According to HSE06 hybrid DFT, LiBa4Bi3O12 (space group #229) has a formation enthalpy of -1.79 eV per atom.

According to r²SCAN+U, CuTiCl6 (space group #113) has a formation enthalpy of -1.30 eV per atom.

At the r²SCAN+rVV10 level, CdV2SBr4 (space group #164) shows a formation enthalpy of -1.16 eV per atom.

Measurements on Na2TeO4 (phase not stated) find a formation enthalpy of -313 kcal/mol (298 K). At the r2SCAN meta-GGA level, Na2TeO4 (space group Pbcn) shows a formation enthalpy of -1.55 eV per atom.

According to r²SCAN+rVV10, CdPdCl4 (space group #113) has a formation enthalpy of -1.00 eV per atom.

According to r2SCAN meta-GGA, KAgCl2F (space group #123) has a formation enthalpy of -1.52 eV per atom.

According to GGA-PBE, Li2ScPd (space group #216) has a formation enthalpy of -0.34 eV per atom.

At the r2SCAN meta-GGA level, LiMn2RuO6 (space group R3) shows a formation enthalpy of -1.82 eV per atom.

At the r2SCAN meta-GGA level, NiCrBO4 (space group Pnma) shows a formation enthalpy of -2.15 eV per atom.

At the r2SCAN meta-GGA level, Li3Rh4Ga (space group #229) shows a formation enthalpy of -0.23 eV per atom.

According to r²SCANh, KNd2CuS4 (space group #63) has a formation enthalpy of -1.95 eV per atom.

According to r2SCAN meta-GGA, CrNi3B4 (space group #25) has a formation enthalpy of -0.27 eV per atom.

According to GGA-PBE, IrSe2 (space group #205) has a formation enthalpy of -0.23 eV per atom.

At the r2SCAN meta-GGA level, BaErCuS3 (space group #63) shows a formation enthalpy of -2.00 eV per atom.

According to r²SCAN+rVV10, CrThRuO6 (space group #163) has a formation enthalpy of -2.51 eV per atom.

According to rev-vdW-DF2, AgCO3 (space group #40) has a formation enthalpy of -0.85 eV per atom.

At the r2SCAN meta-GGA level, VCoNi5 (space group #8) shows a formation enthalpy of -0.06 eV per atom.

According to r2SCAN meta-GGA, Co21B6Sb2 (space group #225) has a formation enthalpy of -0.08 eV per atom.

According to r²SCAN+rVV10, TbBi2O4I (space group #123) has a formation enthalpy of -2.16 eV per atom.

According to r2SCAN meta-GGA, K2MgSiS4 (space group #5) has a formation enthalpy of -1.36 eV per atom.

At the r²SCAN+rVV10 level, CdInGaS4 (space group #160) shows a formation enthalpy of -0.74 eV per atom.

At the r²SCAN+U level, Na2MgFeO4 (space group #13) shows a formation enthalpy of -2.00 eV per atom.

According to r²SCAN+D4, NO2I (space group #100) has a formation enthalpy of -0.03 eV per atom.

According to r²SCAN+D4, La2GeBr2 (space group R-3m) has a formation enthalpy of -1.75 eV per atom.